DFT results

r2SCAN on HSE06 geometries gives Ca on Ga's site next to Cd on Ga's site in wurtzite GaN (P63mc) (charge -1, spin 1/2, about Cs symmetry, nucleus: Ca with 4 N at 2.21 to 2.25 Å, part of the defect, 2.24 Å from the atom with the most spin) (remark: the isotropic part lacks core polarization) an isotropic ⁴³Ca hyperfine coupling a of -7.93 MHz and an anisotropic ⁴³Ca hyperfine constant b (A∥ = a + 2b) of -5.20 MHz.